Computed values

We ran r2SCAN on r2SCAN+rVV10 geometries on a substrate-free Hf₀.₅Zr₀.₅O₂ film 6 cation layers thick, cut parallel to the (-111) plane of the monoclinic P21/c crystal (Hf and Zr in alternate planes, with 2 H2O taken up on each face, doped with 1 Sr for Hf and 1 O vacancy per 44 Å² cell, dopants in the outermost cation layer at the face with the higher vacuum level before doping) (remark: the same calculation in r2SCAN+rVV10 missed its lab check) and found that its energy of segregation from the centre of the film (negative if favourable) is -2.147 eV per Sr.